## polar orthorhombic ZrO<sub>2</sub> doped with 6.25% Y (cation-site basis) with both compensating (1.56%) and uncompensated (1.56%) vacancies on the O sites, zero stress, single Zr<sub>30</sub>Y<sub>2</sub>O<sub>62</sub> SQS, single domain, axis 1 ∥ long axis, axis 3 ∥ P (fluorite reference)
r2SCAN+rVV10 results
remark: not checked against measurements
piezoelectric constant d33: -3.3 pm/V
piezoelectric constant d31: -0.1 pm/V
piezoelectric constant d32: -3.2 pm/V
piezoelectric constant d15: -1.3 pm/V
piezoelectric constant d24: 9.5 pm/V
piezoelectric constant d33,f of a clamped film (along c): -4.47 pm/V

## Cl/Si(110), reaction H(g) + Cl* → HCl(g) (abstraction by a radical) at a surface Si atom, 1.25 nm² simulation cell
RPBE//r2SCAN+rVV10 results
remark: not checked against measurements; includes the strain of a crowded layer
adsorption energy before reaction (negative if bound): 0.08 eV
reaction energy (from the separated reactants to the separated products): -1.52 eV
reaction energy (from the separated reactants to the adsorbed products, before desorption): -1.38 eV
desorption energy of the gaseous product: -0.13 eV

## bare Ru(0001) surface, bis(tert-butylimido)bis(dimethylamido)molybdenum adsorbed, 1.57 nm² periodic slab model
RPBE//r2SCAN+rVV10 results
remark: not checked against measurements
molecular adsorption energy (negative if bound): 0.56 eV

## α-Al2O3 in R-3c, Ag on Al's site, charge -2, Ag relaxed off the site, no free-carrier scattering, 1e20 defects/cm³
r2SCAN + T-matrix and Boltzmann transport results
remark: this method missed its lab check on dopants that give free carriers
mean phonon-defect scattering rate from the mass change alone (2 THz): 0.83 ns⁻¹
mean phonon-defect scattering rate from the mass change alone (3 THz): 6.9 ns⁻¹
mean phonon-defect scattering rate from the mass change alone (4 THz): 53 ns⁻¹
mean phonon-defect scattering rate from the mass change alone (6 THz): 180 ns⁻¹
mean phonon-defect scattering rate from the mass change alone (8 THz): 81 ns⁻¹
mean phonon-defect scattering rate from the mass change alone (12 THz): 42 ns⁻¹

## Ti<sub>3</sub>SiC<sub>2</sub> in P6<sub>3</sub>/mmc, vacancy-assisted copper migration, substitutional on the Si site, paired with V_Si
PBEsol on r2SCAN geometries results
remark: not checked against measurements; activation energies built on it missed their lab check
migration barrier (within the (001) plane): 0.87 eV
top of the highest hop in which the guest moves (above the lowest guest-vacancy pair): 0.48 eV

## C in Fd-3m, iron interstitial, 1×10²⁰ cm⁻³ of defects in the -2 charge state, neglecting phonon-carrier scattering
PBEsol (partly with r2SCAN force constants) + T-matrix and Boltzmann transport results
remark: the same calculation in r2SCAN missed its lab check on dopants that give free carriers; from a small supercell, whose images affect the defect strongly
lattice thermal conductivity at 300 K (free paths limited by boundaries to 20 nm): 53.4 W/(m K)
lattice thermal conductivity at 300 K (free paths limited by boundaries to 100 nm): 113 W/(m K)
lattice thermal conductivity at 300 K (free paths limited by boundaries to 1000 nm): 185 W/(m K)

## adsorbed CH<sub>3</sub>CH(CH)NCHCH on Ni–Si-terminated NiSi(010) (lattice constants ordered b < a < c)
rev-vdW-DF2 results
remark: this method missed its lab check
formation energy (against CH4(g), NH3(g) and H2(g)): 4.08 eV

## an intermediate of the gas-phase silylation SiH3N(CH3)2 + SiHCl3 → SiH3SiCl3 + HN(CH3)2, singlet, whose only reacting bonds are the old Si-N and the new H-N
PBE0-D3(BJ)//ωB97X-D3(BJ) results
remark: not checked against measurements
enthalpy at 298 K relative to the separated reactants: 79.2 kJ/mol

## isolated Fe atom on unsupported graphene with a divacancy whose rim has 4 C sites occupied by N
rev-vdW-DF2 on r2SCAN+rVV10 geometries results
remark: the same calculation in r2SCAN+rVV10 missed its lab check
binding energy (at its deepest site, against the free atom, positive if bound): 7.38 eV
energy relative to an adatom on the pristine sheet (at its deepest site): -6.83 eV

## slab model of the orthorhombic Pca21 Hf<sub>0.5</sub>Zr<sub>0.5</sub>O<sub>2</sub> (001) surface (free-standing, 6 cation layers), polarization along c, alternating Hf and Zr planes, 1×2 supercell, 1 O²⁻ moved from the negative to the positive surface per 53 Å² cell
r2SCAN+rVV10 results
remark: not checked against measurements; it may have no barrier to the lower form; only metastable
effective coordination number in cation layer 1 (counted from the polarization's positive face): 4.8
effective coordination number in cation layer 2 (counted from the polarization's positive face): 6.6
effective coordination number in cation layer 3 (counted from the polarization's positive face): 6.9
effective coordination number in cation layer 4 (counted from the polarization's positive face): 6.7
effective coordination number in cation layer 5 (counted from the polarization's positive face): 6.3
effective coordination number in cation layer 6 (counted from the polarization's positive face): 4.8

## amorphous In-Zn-O with In:Zn = 1:5, interstitial H (charge 0; as H on metal; nearest metals Zn at 1.7 Å, Zn at 1.8 Å, Zn at 2.9 Å, Zn at 3.2 Å and Zn at 3.2 Å)
r2SCAN meta-GGA results
remark: not checked against measurements; a learned potential made the glass; this form is never the stable one in HSE06
standard deviation of the whole ESR pattern from In, Ga and H hyperfine splittings: 11.7 mT
standard deviation of the whole ESR pattern from In, Ga and H hyperfine splittings (without the nucleus that adds most): 5.8 mT
participation ratio of the spin (as a share of a cell of about 150 atoms): 0.066

## ZrO<sub>2</sub>(100) thin-film capacitor (tetragonal P42/nmc polymorph) with Si-terminated CoSi<sub>2</sub>(001) electrodes at zero bias (short circuit), 8 cation planes thick, clamped to the polar phase's lattice, pseudocubic indices, fourfold axis in the plane along the polar phase's long axis, fluorite-type CoSi2 strained to fit the film, abrupt single-domain model
PBEsol on r2SCAN+rVV10 geometries results
remark: not checked against measurements; the film's middle turned polar
out-of-plane electric field in the film (magnitude): 0.1 MV/cm

## wurtzite AlN with Hf on 8.33% of the cation sites and C on 8.33% of the anion sites, stress-free, one quasi-random Al44Hf4C4N44 cell
r2SCAN+rVV10 results
mean Born effective charge of Al (perpendicular to c): 2.57 e
mean Born effective charge of Al (along c): 2.69 e
mean Born effective charge of Hf (perpendicular to c): 3.47 e
mean Born effective charge of Hf (along c): 4.89 e
mean Born effective charge of N (perpendicular to c): -2.66 e
mean Born effective charge of N (along c): -2.83 e

## isolated system of one neutral scandium atom and one neutral xenon atom, b = 0 trajectory on the lowest electronic state found, as a function of relative translational energy
scalar-relativistic r2SCAN results
remark: not checked against measurements
distance of closest approach (at 1000 eV): 0.613 Å
distance of closest approach (at 3000 eV): 0.4247 Å

## ZrSi<sub>2</sub> in Cmcm, (130) face, outer planes as cut: Si/Zr/Si/Si at depths of 0.0/0.1/0.3/1.7 Å, axes: 3.7 × 14.8 × 3.7 Å
optB88-vdW//rev-vdW-DF2 results
remark: not checked against measurements
surface energy: 2.47 J/m2

## the gas-phase protolysis SiH3N(CH3)2 + N2H4 → SiH3NHNH2 + HN(CH3)2
ωB97M-V//ωB97X-D3(BJ) results
remark: this method missed its lab check on activation energies
activation enthalpy at 298 K (from separated reactants, singlet path): 92.5 kJ/mol

## the reaction cyclo[CCHCHCHCH]* → cyclo[CCCHCHCH]* + H* on Si-terminated NbSi2(10-12)
RPBE//rev-vdW-DF2 results
remark: not checked against measurements; the surface itself rearranges
reaction energy (each species adsorbed separately): -0.28 eV

## gas-phase dissociative electron attachment e⁻ + Mo(EtCp)(CO)2(NO) → Mo(EtCp)(CO)2 + NO⁻
r2SCAN-D4//ωB97X-D3(BJ) results
remark: not checked against measurements
thermochemical threshold energy at 0 K: 3.48 eV

## slab model of the monoclinic HfO<sub>2</sub> (011) surface (P21/c, free-standing, 8 cation layers), 2 H<sub>2</sub>O(ads) per side per cell, cell area 37 Å²
r2SCAN on r2SCAN+rVV10 geometries results
remark: not checked against measurements
energy relative to the bulk monoclinic (P21/c) phase and free H2O at 0 K: 44.5 meV per cation

## interstitial H in the SiO<sub>2</sub>/Si(111) interface region, depth of 0.1 Å in amorphous SiO<sub>2</sub> from interface 2, 2 Si neighbor(s) in charge state +1, 1 Si neighbor(s) in charge state -1
HSE06 hybrid DFT results
remark: one site in one model; a metastable level; this method missed its lab check
transition level above valence band of amorphous SiO2 (0/-1): 4.51 eV
transition level below conduction band of amorphous SiO2 (0/-1): 2.96 eV

## amorphous Al2O3 on amorphous SiO2, O atom (bonded to 3 Al at 1.77 to 1.88 Å; 2.3 Å from the defect's centre; 3.7 Å into the amorphous Al2O3 from the interface) at interstitial H (charge -1; 2.2 Å into the amorphous Al2O3 from the interface) in a stack
PBEsol ΔSCF on HSE06 geometries results
remark: atoms' shifts narrowly missed their lab check; one small model of the interface; includes a wider rearrangement of the stack
core-level O 1s binding-energy shift (relative to the mean line inside the amorphous Al2O3 without the defect): -0.28 eV
initial-state part of the O 1s shift (relative to the mean line inside the amorphous Al2O3 without the defect): -0.24 eV
final-state (screening) part of the O 1s shift (relative to the mean line inside the amorphous Al2O3 without the defect): -0.04 eV

## gas-phase dissociative ionization e⁻ + IrCp(CO)(PF3) → IrCp(CO) + PF3⁺ + 2 e⁻
PBE0-D3(BJ)//ωB97X-D3(BJ) results
remark: not checked against measurements; a ground state's spin is unsure
thermochemical threshold energy at 0 K: 14.22 eV

## CH<sub>3</sub>CH<sub>2</sub>CH<sub>2</sub>(a) → CH<sub>3</sub>CHCH<sub>2</sub>(a) + H(a) on the Si-terminated (10-12) face of TaSi<sub>2</sub>
harmonic transition-state theory on rev-vdW-DF2 results
remark: this method missed its lab check on barriers
log10 of the forward rate constant in s⁻¹ (200 °C): 2.4
log10 of the forward rate constant in s⁻¹ (300 °C): 4.2
log10 of the forward rate constant in s⁻¹ (400 °C): 5.5
log10 of the backward rate constant in s⁻¹ (300 °C, per site at unit coverages): 6.4

## gaseous SbH2Br, name: bromodihydridoantimony
ωB97M-V//ωB97X-D3(BJ) results
remark: not checked against measurements
vertical ionization energy: 9.70 eV
adiabatic ionization energy (the cation is rearranged): 9.09 eV
vertical electron affinity: 0.20 eV
adiabatic electron affinity: 1.14 eV
anion vertical detachment energy: 2.09 eV